First-principles data

Task: estimate the SG4 result for the Pb2SnSTe2(11-20) surface (P-3m1) (film thickness 6.6 Å) (remark: doubtful: it includes the strain energy of another functional's geometry).
Answer: E_surf 0.5 J/m2

Q: What does PBEsol give for a (010)-oriented film of AgF2 (approximately 11 Å thick, with Br on the outermost F sites)?
A: The mean NN distance is 2.183 angstrom, the thickness excluding van der Waals radii is 11.64 angstrom and the dNN between a substituted site and the rest of the film is 2.495 angstrom.